DFT results

Si-H-terminated α-cristobalite SiO2(101) (4.9 groups/nm²), reaction aniline → NHPh* + H* (by N-H scission, opening one of the surface's Si-O bonds), 1.63 nm² surface unit cell, gas-phase pressure of 10 Pa / transition-state theory on optB88-vdW//r²SCAN+rVV10 (remark: r2SCAN+rVV10 missed its lab check on sticking probabilities; the product can fall back, so it assumes a further step that takes 1 s; with estimated vibrations) / log10 of the site-normalised net rate (s⁻¹) at 150 °C, parallel reactions not considered: -24.7 / log10 of the site-normalised net rate (s⁻¹) at 250 °C, parallel reactions not considered: -22.6 / log10 of the site-normalised net rate (s⁻¹) at 350 °C, parallel reactions not considered: -21.1 / log10 of the site-normalised net rate (s⁻¹) at 450 °C, parallel reactions not considered: -20.1
bare Ru(0001) slab, reaction Ru(chd)(CO)3 → Ru(chd)(CO)2* + CO* (Ru(chd)(CO)3 = tricarbonyl(1,3-cyclohexadiene)ruthenium) at a full inhibitor layer of (dimethylamino)trimethylsilane (bound by SiMe3(NMe2) → SiC5H14N* + ½ H2; 1.9 per nm²), less one molecule per cell,, 1.57 nm² surface unit cell, gas-phase pressure of 10 Pa / transition-state theory on rev-vdW-DF2//r²SCAN+rVV10 (remark: not checked against measurements; the inhibitors move aside, over an unknown barrier; with estimated vibrations) / log10 of the site-normalised net rate (s⁻¹) at 150 °C, parallel reactions not considered: 4.2 / log10 of the site-normalised net rate (s⁻¹) at 250 °C, parallel reactions not considered: 4.1 / log10 of the site-normalised net rate (s⁻¹) at 350 °C, parallel reactions not considered: 4.1
amorphous Si3N4 with 4.3 NH2 and 4.3 NH per nm², reaction PhCOOH → C7H5O2* + H* (by O-H scission, opening one of the surface's Si-N bonds; PhCOOH = benzoic acid), 1.16 nm² cell, gas at 10 Pa / transition-state theory on r²SCAN+rVV10 (remark: this method missed its lab check on sticking probabilities; its edge-sharing tetrahedra may be unusually reactive; one patch of a glass that a learned potential made; the product can fall back, so it assumes a further step that takes 1 s; the saddle covers only part of the step; the slab has a lower form; with estimated vibrations) / log10 of the site-normalised net rate (s⁻¹) at 150 °C, parallel reactions not considered: 1.5 / log10 of the site-normalised net rate (s⁻¹) at 250 °C, parallel reactions not considered: -1.4 / log10 of the site-normalised net rate (s⁻¹) at 350 °C, parallel reactions not considered: -3.5 / log10 of the site-normalised net rate (s⁻¹) at 450 °C, parallel reactions not considered: -5.0
amorphous HfO2 with 6.7 OH/nm², reaction O-H* + HfCp(NMe2)3 → O-Hf(C5H5)(NMe2)2* + HNMe2 (HfCp(NMe2)3 = (cyclopentadienyl)tris(dimethylamido)hafnium) at a full inhibitor layer of methanesulfonic acid (bound by MeSO3H + OH* → CH3SO3* + H2O; 4.2 per nm²), less one molecule per cell,, 1.19 nm² surface unit cell, gas-phase pressure of 10 Pa / transition-state theory on ωB97M-V//r²SCAN+rVV10 (remark: not checked against measurements; a spectator ligand has slipped on or left its metal; an unconfirmed saddle; one patch of a glass that a learned potential made; the reference layer relaxed to a lower form; with estimated vibrations) / log10 of the site-normalised net rate (s⁻¹) at 150 °C, parallel reactions not considered: -16.6 / log10 of the site-normalised net rate (s⁻¹) at 250 °C, parallel reactions not considered: -14.8 / log10 of the site-normalised net rate (s⁻¹) at 350 °C, parallel reactions not considered: -13.6
amorphous Al2O3 with 7.2 OH/nm², reaction [C4H7O2]* + MoCl5 → Cl* + [C4H7O2]MoCl4* at a full inhibitor layer of butanoic acid (bound by nPrCOOH + OH* → C4H7O2* + H2O; 4.5 per nm²), 1.11 nm² surface unit cell, gas-phase pressure of 10 Pa / transition-state theory on r²SCAN+rVV10 (remark: not checked against measurements; from a constrained structure, not a true saddle; in the adsorbed product the ligand only bridges to the surface; one patch of a glass that a learned potential made; the constraint may raise the top; the product can fall back, so it assumes a further step that takes 1 s; the slab has a lower form; with estimated vibrations) / log10 of the site-normalised net rate (s⁻¹) at 250 °C, parallel reactions not considered: -8.5 / log10 of the site-normalised net rate (s⁻¹) at 400 °C, parallel reactions not considered: -10.1 / log10 of the site-normalised net rate (s⁻¹) at 550 °C, parallel reactions not considered: -11.1
bare Mo(110), reaction [C5H14NSi]* + Mo(NMe2)4 → NMe2* + [C5H14NSi]Mo(NMe2)3* (Mo(NMe2)4 = tetrakis(dimethylamido)molybdenum) at a full inhibitor layer of (dimethylamino)trimethylsilane (bound by SiMe3(NMe2) → SiC5H14N* + ½ H2; 2.0 per nm²), 1.54 nm² cell, gas at 10 Pa / transition-state theory on rev-vdW-DF2//r²SCAN+rVV10 (remark: not checked against measurements; an unconfirmed saddle; the product can fall back, so it assumes a further step that takes 1 s; with estimated vibrations) / log10 of the site-normalised net rate (s⁻¹) at 150 °C, parallel reactions not considered: -23.7 / log10 of the site-normalised net rate (s⁻¹) at 250 °C, parallel reactions not considered: -22.5 / log10 of the site-normalised net rate (s⁻¹) at 350 °C, parallel reactions not considered: -21.6
bare Cu(111) slab, reaction [C5H4N]* + Ru(dmbd)(CO)3 → [C5H4N]Ru(dmbd)(CO)2* + CO (Ru(dmbd)(CO)3 = tricarbonyl(2,3-dimethylbutadiene)ruthenium) at a full inhibitor layer of pyridine (bound by pyridine → C5H4N* + ½ H2; 4.7 per nm²), 1.48 nm² surface unit cell, gas-phase pressure of 10 Pa / transition-state theory on optB88-vdW//r²SCAN+rVV10 (remark: not checked against measurements; from a constrained structure, not a true saddle; the final products' energy is unknown; with estimated vibrations) / log10 of the site-normalised net rate (s⁻¹) at 150 °C, parallel reactions not considered: -27.9 / log10 of the site-normalised net rate (s⁻¹) at 250 °C, parallel reactions not considered: -23.2 / log10 of the site-normalised net rate (s⁻¹) at 350 °C, parallel reactions not considered: -20.0
amorphous WO3 with 4.1 OH/nm² (model of the native oxide on W), reaction Mo(C6H6)2 → C12H11Mo* + H* (by C-H scission), 1.46 nm² surface unit cell, gas-phase pressure of 10 Pa / transition-state theory on rev-vdW-DF2//r²SCAN+rVV10 (remark: this method missed its lab check on sticking probabilities; a higher saddle may lie on the way; a lower path may exist; a structure isn't fully relaxed; an electron probably moves on adsorption; may be too low, as electrons probably enter the slab's coarsely sampled conduction band; one patch of a glass that a learned potential made; the adsorbed molecule is an ion; the path was followed in a higher electronic state; the product can fall back, so it assumes a further step that takes 1 s; with estimated vibrations) / log10 of the site-normalised net rate (s⁻¹) at 150 °C, parallel reactions not considered: -14.4 / log10 of the site-normalised net rate (s⁻¹) at 250 °C, parallel reactions not considered: -13.4 / log10 of the site-normalised net rate (s⁻¹) at 350 °C, parallel reactions not considered: -13.4 / log10 of the site-normalised net rate (s⁻¹) at 450 °C, parallel reactions not considered: -13.4
bare TiN(100) surface, reaction Ru(dmbd)(CO)3 → Ru(dmbd)(CO)2* + CO* (Ru(dmbd)(CO)3 = tricarbonyl(2,3-dimethylbutadiene)ruthenium) at a full inhibitor layer of trimethoxy(propyl)silane (bound by Si(nPr)(OMe)3 → SiC5H13O2* + CH3O*; 1.7 per nm²), 1.78 nm² surface unit cell, gas-phase pressure of 10 Pa / transition-state theory on r²SCAN+rVV10 (remark: not checked against measurements; an unconfirmed saddle; its electronic state is in doubt; the product can fall back, so it assumes a further step that takes 1 s; with estimated vibrations) / log10 of the site-normalised net rate (s⁻¹) at 150 °C, parallel reactions not considered: -18.4 / log10 of the site-normalised net rate (s⁻¹) at 250 °C, parallel reactions not considered: -18.0 / log10 of the site-normalised net rate (s⁻¹) at 350 °C, parallel reactions not considered: -17.8
bare W(110) slab, reaction MoCl5 → MoCl5* (between the inhibitors) at a full inhibitor layer of iodoethane (bound by EtI → C2H4* + I* + ½ H2; 2.7 per nm²), 1.48 nm² surface unit cell, gas-phase pressure of 10 Pa / transition-state theory on r²SCAN+rVV10 (remark: not checked against measurements; from a constrained structure, not a true saddle; the adsorbed precursor is ionized, so this holds only at about one per cell; the inhibitors move aside, over an unknown barrier; the product can fall back, so it assumes a further step that takes 1 s; the top may be a constrained point on the way into the layer; with estimated vibrations) / log10 of the site-normalised net rate (s⁻¹) at 250 °C, parallel reactions not considered: 4.1 / log10 of the site-normalised net rate (s⁻¹) at 400 °C, parallel reactions not considered: 3.8 / log10 of the site-normalised net rate (s⁻¹) at 550 °C, parallel reactions not considered: 0.8
amorphous TiO2 with 4.1 OH per nm², reaction [C6H6N]* + Ti(NMe2)4 → NMe2* + [C6H6N]Ti(NMe2)3 (Ti(NMe2)4 = tetrakis(dimethylamido)titanium) at a full inhibitor layer of aniline (bound by aniline + OH* → C6H6N* + H2O; 2.7 per nm²), less one molecule per cell,, 1.46 nm² cell, gas at 10 Pa / transition-state theory on rev-vdW-DF2//r²SCAN+rVV10 (remark: not checked against measurements; no saddle was found; one patch of a glass that a learned potential made; the products lie above the transition state; with estimated vibrations) / log10 of the site-normalised net rate (s⁻¹) at 150 °C, parallel reactions not considered: 3.5 / log10 of the site-normalised net rate (s⁻¹) at 250 °C, parallel reactions not considered: 2.9 / log10 of the site-normalised net rate (s⁻¹) at 350 °C, parallel reactions not considered: 1.9